Calculated properties

Formula  Space group  Case  Functional  Remark  Result  measured
ruthenium metal(10$\bar{1}$0) surface  -  9.3 Å film  PBEsol  -  WF 4.87 eV  work function 4.6 eV (single crystal, (10-10) face, recommended from several methods)
WHfO$_4$(010) surface  Cmmm, #65  7.0 Å film  PBE  -  specific surface energy 0.75 J/m^2  -
lithium aluminide  -  thin film exposing the (110) face, about 11 Å thick  r2SCAN  -  WF 4.10 eV  -
SnSi$_7$  P$\bar{4}$3m, #215  substitutional phosphorus impurity at the silicon site (next to 4 Si), 1 in 28  optB88-vdW  doubtful: it includes the strain energy of another functional's geometry  substitution energy E$_{sub}$ 0.47 eV  -
CuCrTe2  P-4m2  -  rev-vdW-DF2  without LO-TO splitting  highest optical phonon frequency at Γ 250 1/cm  -
zinc blende tin monocarbide(110) surface  -  7.1 Å film, hydrogen-capped  PBEsol  -  E$_{vac}$ − E$_{CBM}$ 2.47 eV  -
Si$_3$C  P$\bar{4}$m2, #115  substitutional arsenic impurity at the silicon site (next to 4 Si), under +1.2% of biaxial strain in the (001) plane, 1 in 24  rev-vdW-DF2  -  near-Fermi-level density of states (DOS, window half-width ≈ 0.4 eV) 0.093 states/eV per atom  -
SnHfS$_4$  Pc, #7  -  MACE-MPA-0 (machine-learned potential)  without LO-TO splitting  highest optical phonon frequency at Γ 328 1/cm  -
Al$_3$GaN$_4$(11$\bar{2}$0) surface  P3m1, #156  7.8 Å film  PBEsol  -  valence band maximum below the vacuum level 5.70 eV  -
WC-type NbN  P-6m2  (11-20) surface, 4.4 Å film  r2SCAN+rVV10  -  near-Fermi-level density of states (DOS, window half-width ≈ 0.2 eV) 0.746 states/eV per atom  -
Li2Pd4ZnSn  R-3m  Ag substituting for Zn, 1 in 4  LDA  doubtful: it includes the strain energy of another functional's geometry  substitution energy E$_{sub}$ 1.19 eV  -
GaCsS$_2$-mC16  -  -  SevenNet-l3i5 (machine-learned potential)  -  bulk elastic modulus 12 GPa  -
NiCoSi$_4$  C2/m, #12  -  PBE  doubtful: it includes the strain energy of another functional's geometry  heat of formation -0.38 eV/atom  -
Ga$_2$PAs(11$\bar{2}$0) surface  P3m1, #156  5.9 Å film  PBE+D3(BJ)  -  E$_{vac}$ − E$_{CBM}$ 4.48 eV  -
Zn$_2$CdTe$_3$  P3m1, #156  neutral zinc antisite on the cadmium site, 24-atom cell  r2SCAN  -  average nearest-neighbor outward relaxation at the defect site -0.136 angstrom; maximum displacement of a host atom from its unrelaxed position 0.174 angstrom  -
Al$_4$Li$_9$(001) surface  C2/m, #12  5.2 Å film  r2SCAN+D3(BJ)  -  WF 2.84 eV  -
InGaPAs  Cm  (010) surface, 8.3 Å film  HSE06@PBE  -  calculated bandgap 1.75 eV  -
SnGeSe$_4$  P2/m, #10  neutral selenium antisite on the germanium site, under +1.5% of biaxial strain in the (100) plane ({0001} on the underlying hexagonal axes), 24-atom cell, from the pure elements  PET-OMat-S (machine-learned potential)  doubtful: it includes the strain energy of another functional's geometry  ΔE$_f$ 0.83 eV  -
copper  -  neutral hydrogen interstitial defect, 27-atom cell, from the pure elements  PBE+D3  doubtful: it includes the strain energy of another functional's geometry  ΔE$_f$ 0.34 eV  -
thallous iodide  Fm$\bar{3}$m, #225  neutral missing thallium atom, 32-atom cell  TPSS  -  calculated largest gap near E$_F$ 2.357 eV; calculated gap between the highest occupied and lowest unoccupied levels 0.000 eV  undoped TlI (Cmcm): band gap 2.8 eV
2H-indium(II) selenide  P6$_3$/mmc, #194  neutral missing selenium atom, under -4.5% of biaxial strain in the (0001) plane, 32-atom cell  PBE+D3(BJ)  -  average nearest-neighbor outward relaxation at the defect site -0.270 angstrom; maximum displacement of a host atom from its unrelaxed position 0.279 angstrom  -
Pt$_2$GeSi  P2$_1$/m, #11  -  LDA  -  near-Fermi-level density of states (DOS, window half-width ≈ 0.2 eV) 0.250 states/eV per atom  -
zirconium monosulfide(10$\bar{1}$0) surface  P6$_3$/mmc, #194  8.7 Å film  r2SCAN  -  near-Fermi-level density of states (DOS, window half-width ≈ 0.2 eV) 0.773 states/eV per atom  -
WSeTe  P$\bar{3}$m1, #164  nanosheet, 1 layer  r2SCAN+D3(BJ)  -  cleavage energy 0.46 J/m^2  -